compound; symmetry; system; functional; lattice thermal conductivity [W/(m K)]; isotopically pure lattice thermal conductivity [W/(m K)]; lattice thermal conductivity in 100 nm grains [W/(m K)]; lattice thermal diffusivity [mm²/s]; isochoric heat capacity [MJ/(m³ K)]; heat capacity weighted anharmonic linewidth percent of frequency
La3Cu3Bi4; I-43d; at 600 kelvin; r²SCAN+rVV10; 1.3; 1.4; 1.1; 0.81; 1.64; 2.4